1. CsInSe₂ (No. 119): DFT (PBEsol) E_form -0.9 eV per atom
2. YBi₃Se₄F₄ (No. 156): rVV10 bulk modulus K 29 GPa
3. Pb₄Cd₂Se₅Te (No. 164): r2SCAN+SOC atomic volume 28 Å³/atom
4. D03-ordered Fe₃Al, +2% biaxial strain in the (001) plane: r2SCAN meta-GGA net magnetic moment μ 1.8 μ_B/atom; vs experiment: unstrained Fe3Al (Fm-3m): saturation moment per atom 1.3 μB
5. CsLiZnSe2 (I-4m2): HSE06 hybrid DFT calculated E_gap 3.0 eV
6. NaLi2Bi (Immm): r2SCAN meta-GGA calculated E_gap 0.8 eV
7. RuTe₅ (No. 65), at 1.5 GPa: rVV10 (remark: without LO-TO splitting) highest optical phonon frequency at Γ 178 cm⁻¹
8. WSTe (P-3m1), +0.8% biaxial strain in the (0001) plane: r2SCAN+D3(BJ) atomic volume 22 Å³/atom